DFT results

With transition-state theory on rev-vdW-DF2//r²SCAN+rVV10, we obtain for the reaction O-[C4H12NSi]* + Hf(MeCp)2Me2 → O-Hf(MeCp)2Me* + [C4H12NSi]Me (Hf(MeCp)2Me2 = dimethylbis(methylcyclopentadienyl)hafnium) at a full inhibitor layer of bis(dimethylamino)dimethylsilane (bound by SiMe2(NMe2)2 + H* → SiC4H12N* + C2H7N; 1.7 per nm²), less one molecule per cell, on a-HfO₂ (6.7 OH/nm²) (lateral cell area 1.19 nm², under 10 Pa of gas) (remark: not checked against measurements; an unconfirmed saddle; one patch of a glass that a learned potential made; other bonds change too; with estimated vibrations) a log10(r_net / s⁻¹) per site at 150 °C, competing reactions neglected of -24.5, a log10(r_net / s⁻¹) per site at 250 °C, competing reactions neglected of -20.4 and a log10(r_net / s⁻¹) per site at 350 °C, competing reactions neglected of -17.6.
With HSE, we obtain for Be on C's site in C (space group Fd-3m) (net spin 1 μB at charge -1 and 0 μB at charge -2) (remark: such energies were too low in their lab check) an E_em^vert (e⁻ capture, initial q = -1) of 2.69 eV, a Franck-Condon photoionization energy for electron release from charge -2 of 3.36 eV, a vertical emission energy for radiative hole capture at charge state -2 of 1.93 eV and a Franck-Condon photoionization energy for hole release from charge -1 of 2.61 eV.
Calculations on the reaction Ru(EtCp)(dmpd) → Ru(EtCp)* + dmpd* (Ru(EtCp)(dmpd) = (2,4-dimethylpentadienyl)(ethylcyclopentadienyl)ruthenium) at a full inhibitor layer of acetic acid (bound by AcOH → C2H3O2* + ½ H2; 5.6 per nm²), less one molecule per cell, on bare TiN(100) surface (1.78 nm² supercell) with rev-vdW-DF2//r²SCAN+rVV10 (remark: not checked against measurements; from a constrained structure, not a true saddle) yield a ΔE_TS (vs. separated reactants) of 2.38 eV, an energy barrier with respect to the adsorbed state of 3.39 eV and an E_TS(inhibited) − E_TS(uninhibited), each at its best site of 2.01 eV.
With PBE0-D3(BJ), we obtain for the gas-phase reaction CaH2 → CaH + H an initial-state Ca-H bond length for the ligand that is lost of 2.018 Å, a summed Wiberg-Mayer bond order to the departing ligand of 0.49, an inverse compliance constant of the breaking bond of 93 N/m, a sum of Bader atomic charges over the leaving ligand in the reactant of -0.77 e and a D_e to unrelaxed fragments of 243 kJ mol⁻¹.
With ωB97M-V//ωB97X-D3(BJ), we obtain for gaseous C2H2 (name: acetylene) an IP_vert of 11.30 eV and an adiabatic ionization potential of 11.16 eV.
Calculations on an unsupported (110) slab of rutile TiO₂ (space group P42/mnm) containing 4 cation layers (2 by 1 cell, each surface having taken up 2 HF for every 38 Å²) with PBEsol on r²SCAN+rVV10 geometries (remark: not checked against measurements; these methods wrongly put other TiO2 phases below rutile) yield an energy relative to bulk rutile (P42/mnm) and isolated HF at 0 K of -136.9 meV per cation.
With r²SCAN+rVV10, we obtain for the reaction O-H* + Ru(EtCp)(dmpd) → O-Ru(dmpd)* + EtCpH (Ru(EtCp)(dmpd) = (2,4-dimethylpentadienyl)(ethylcyclopentadienyl)ruthenium) on Cu2O(100) with 5.6 bridging OH per nm² (a model of copper's native oxide) (1.43 nm² cell) a d_TS(H–C) of the bond formed in the reaction of 1.38 Å, a d_TS(Ru–O) of the bond formed in the reaction of 2.13 Å, a d_TS(O–H) of the bond cleaved in the reaction of 1.22 Å and a lower limit of the transition-state imaginary frequency of 1094 cm⁻¹.
With HSE06 on r²SCAN geometries, we obtain for substitutional Fe on the Si site at the Lomer dislocation core in Si (space group Fd3̄m) (Burgers vector 1/2⟨110⟩, line along ⟨110⟩, glide plane (001), core structure: 5/7 ring, one defect per 15.4 Å of line) (remark: the same calculation in r2SCAN missed its lab check; the crystal between the cell's cores is strongly sheared) a binding energy to the dislocation in charge state -1 (positive = attractive) of 1.08 eV and a binding energy to the dislocation in charge state 0 (positive = attractive) of 1.09 eV.
With r²SCAN, we obtain for H impurity at an interstitial site in the Σ75 asymmetric GB of fcc Cu, θ = 52.2°, (3 4̄ 0)/(2 1̄1 10) (rank 48 among 151 sites, lowest MLIP energy first, solute density 1.04 nm⁻²) (remark: not checked against measurements) a segregation energy E_seg, referenced to the lowest-energy site in bulk Cu (negative means segregation is favorable) of -0.07 eV.
Calculations on the reaction La* + 3 F* + Hhfac(g) → La vacancy + LaF2(hfac)(g) + HF(g) at a top La atom (originally bonded to 9 F) on (0001) facet of LaF₃ (1.33 nm² surface cell) with rev-vdW-DF2//r²SCAN+rVV10 (remark: r2SCAN+rVV10 missed its lab check on which materials etch) yield an energy of the overall reaction per atom removed of 4.88 eV.
With harmonic transition-state theory on rev-vdW-DF2, we obtain for cyclo[C(CHCH)CCHCHCH]* + O* → cyclo[C(CHC)CCHCHCH]* + OH* on Rh(211) (remark: this method missed its lab check on barriers) a base-10 logarithm of the per-site forward rate constant in s⁻¹ at 200 °C and unit coverages of 4.4, a base-10 logarithm of the per-site forward rate constant in s⁻¹ at 300 °C and unit coverages of 5.9, a base-10 logarithm of the per-site forward rate constant in s⁻¹ at 400 °C and unit coverages of 7.0 and a log10 of the reverse rate constant in s⁻¹ at 300 °C, per site at unit coverages of 4.2.
With B2GP-PLYP-D3(BJ)//ωB97X-D3(BJ), we obtain for the gas-phase dissociative ionization e⁻ + SiF3(NMe2) → SiF2(NMe2)⁺ + F + 2 e⁻ (remark: not checked against measurements) a thermochemical onset at 0 K of 13.96 eV.
With r²SCAN+rVV10//rev-vdW-DF2, we obtain for the reaction 1/2 [IrCl3]2(g) + 3/2 HCHO(g) → Ir(s) + 3/2 CO(g) + 3 HCl(g) (remark: this method missed its lab check, putting depositions too far uphill) a reaction energy (electronic) of -1.32 eV, a reaction Gibbs energy at 200 °C with all gaseous species at partial pressures of 1 bar of -3.17 eV, a reaction Gibbs energy at 300 °C with all gaseous species at partial pressures of 1 bar of -3.49 eV and a reaction Gibbs energy at 400 °C with all gaseous species at partial pressures of 1 bar of -3.82 eV.
Calculations on a Ti atom (bonded to 4 Br, and to 4 Ru of the surface) of intact adsorbed TiBr4 on pristine ruthenium (0001) substrate (adsorbed at an areal density of 0.99/nm²) with r²SCAN on r²SCAN+rVV10 geometries (remark: partly dissociated, with a bond stretched by over 18%) yield a Bader atomic charge q(Ti) in the electronic ground state of 1.46 e, a Bader charge of Ti with the core hole (hole charge included) of 1.11 e and a ΔN_Bader of the adsorbate (core-hole state minus ground state, overestimates charge transfer) of 1.24.
With HSE06 on r²SCAN geometries, we obtain for an In atom (bonded to 6 O; 3.54 Å from the defect) at interstitial H (charge -1; as a hydroxyl; nearest metals In at 2.6 Å, In at 2.6 Å, In at 2.7 Å, Ga at 2.8 Å and Ga at 2.9 Å) in amorphous In-Ga oxide (In:Ga = 3:1) (remark: such values missed their lab check, which had only other elements; a learned potential made the glass; it may ionize in a larger cell; metals trap two of the electrons, and in HSE06 such forms are almost never as stable as charge +1) a QCC C_Q for In-115 of -117 MHz.
With r²SCAN+rVV10, we obtain for polar orthorhombic (Pca21) ZrO2 with Sc on 6.25% of the cation sites and compensating vacancies on 1.56% of the O sites ((111) film at -2% biaxial strain, one quasi-random Zr30Sc2O63 cell, uniform polarization reversal through the tetragonal structure) a mean displacement of the anion sublattice relative to the cation sublattice of 0.560 Å and an anion effective charge Z_eff averaged over its displacement of -1.98 e.